Computed values

Within r2SCAN molecular dynamics, one impact of a neutral 6.8 eV Xe atom on clean Pt(111) (45° off-normal incidence, aimed along a line 1.09 Å from one top-layer Pt atom and 1.00 Å from another, substrate temperature 0 K) (remark: one trajectory, not a mean) is found to have a final KE of the retained atoms (t = 394 fs) of 1.30 eV, a potential energy change at the end of the simulation (394 fs) of 1.12 eV and an energy transferred to the surrounding solid, modelled by damping, over the full 394 fs trajectory of 0.75 eV.
One impact of a neutral 8 eV He atom on clean W(100) (incident along the normal, on a line that passes 0.53 Å from W at the top and 1.73 Å from W 1.5 Å below the top, slab at 0 K) was studied in r2SCAN molecular dynamics (remark: one trajectory, not a mean), where its final KE of the retained atoms (t = 100 fs) equals 0.16 eV, its potential energy change at the end of the simulation (100 fs) equals 0.30 eV and its energy transferred to the surrounding solid, modelled by damping, over the full 100 fs trajectory equals 0.01 eV.